compound & system & theory & remark & net per-cycle Hf growth at 100 °C [atoms/nm²] & net per-cycle Si growth at 100 °C [atoms/nm²] & net per-cycle Hf growth at 200 °C [atoms/nm²] & net per-cycle Si growth at 200 °C [atoms/nm²] & net per-cycle Hf growth at 300 °C [atoms/nm²] & net per-cycle Si growth at 300 °C [atoms/nm²] \\
\hline
thermally activated ALD of HfSi on the (210) plane of HfSi terminated by silicon (cell edges a > c > b), dosing HfCl$_{4}$ and then SiH$_{2}$I$_{2}$ & doses: 10 Pa for 2 s then 100 Pa for 10 s, with 5 s purges & a mean-field microkinetic model on r2SCAN+rVV10//rev-vdW-DF2 (worse than guessing on published processes) & this model missed its lab check; no growth of HfSi; that may be false, as this functional puts deposition too far uphill & 0.00 & 0.00 & 0.00 & 0.00 & 0.00 & 0.00 \\